Computed values

crystal & symmetry & system & functional & remark & result \\
\hline
B on Ru's site in amorphous Ru46W28N26 & - & mean over sites & PBEsol on r2SCAN geometries & not checked against measurements; a learned potential made the glass; some hops differ from the host atom's; only 1 site gave a value; sites were chosen for an easy hop of the host's atom & binding energy to a neighbouring Ru vacancy (positive if they attract) 0.02 eV \\
amorphous In-Ga oxide (In:Ga = 3:1) & - & In atom (with a share of the trapped electrons; neighbours O at 2.08, 2.18 and 2.24 Å; nearest metal In at 2.97 Å; 1.56 Å from the defect) at an O vacancy (charge 0; the missing O was bonded to 3 In; nearest metals In at 1.6 Å, In at 2.2 Å, In at 2.6 Å, In at 2.8 Å and Ga at 3.0 Å) & r2SCAN meta-GGA & not checked against measurements; a learned potential made the glass; with the core hole its sign may differ & initial-state In 1s binding-energy shift (relative to its element's mean in the defect-free film) 0.53 eV; initial-state In 1s binding-energy shift (relative to the same atom without the defect) 0.16 eV \\
Ge–Ge bond scission by OH⁻ in water for the germanium model cluster GeH₂(GeH₃)–GeH₃ & - & 6 extra explicit H2O, [etchant] = 1 M, direct route, no adduct & ωB97M-V/C-PCM//B3LYP-D4 & this method missed its lab check; the change with temperature is unreliable; ωB97M-V's barriers for Ge and SiGe are far above those from measured etch rates & log10 of the Eyring rate per bond in s⁻¹ (80 °C, 1 mol/L of etchant) -4.8 \\
gas-phase dissociation VCl3(NHtBu) → VCl3 + NHtBu & - & - & PBE0-D3(BJ)//ωB97X-D3(BJ) & not checked against measurements & bond dissociation energy at 0 K 2.87 eV \\
hydroxylated wurtzite ZnO(0001) (5.6 bridging OH/nm²) & - & surface O atom (bonded to 2 H and Zn; donating an H bond to O; 0.6 Å above the adsorbate-free surface's top heavy atom) beside intact adsorbed CO, coverage 0.92 × 10¹⁴ cm⁻² & r2SCAN ΔSCF on r2SCAN+rVV10 geometries & the slab has an unscreened polarization field; the slab's own field lowers the top's lines by roughly 0.2 eV against the substrate's; a bond of the surface opens & core-level O 1s binding energy (from the vacuum level of the adsorbate-free surface, calibrated to one measured line) 536.67 eV; core-level O 1s binding-energy shift (relative to the substrate's own line) 3.40 eV; initial-state part of the O 1s shift (relative to the substrate's own line) 1.48 eV \\
α-cristobalite SiO2(101) with 4.9 single silanols per nm² & - & Sb atom (in Br2Sb; bonded to 2 Br, and to O of the surface) of the adsorbed product of the step O-H* + SbBr3 → O-SbBr2* + HBr, coverage 0.61 per nm² & r2SCAN ΔSCF on r2SCAN+rVV10 geometries & its lab check passed, but had no case like this; its calibration, in a metal, may not carry over; the product may have lower forms; less sure, as electrons probably drifted into a level that the hole pulls down & core-level Sb 3d5/2 binding energy (from the vacuum level of the adsorbate-free surface, calibrated to one measured line) 536.48 eV \\
unmodified nickel (111) & - & ordered monolayer of the thiol C8H18S (R-SH → RS* + ½ H2, R = octyl) & rev-vdW-DF2 & this kind of calculation missed its lab check & packing density with the lowest energy per molecule (out of 3.85, 4.81 and 5.5) 5.50 molecules/nm² \\
Ni2Si & Pnma & Na on Si's site, rich limits set by the pure elements or spontaneous vacancies, ignoring other compounds & RPBE on r2SCAN geometries & not checked against measurements & solution energy (Ni-rich, Na from bulk Na) 1.40 eV; solution energy (Si-rich, Na from bulk Na) 2.94 eV \\